Calculated properties

ordered In0.5GaAl0.5S3 in C2/c, neutral In self-interstitial, 40-atom supercell, referenced to the pure elements
functional: PBEsol
formation energy: 2.0 eV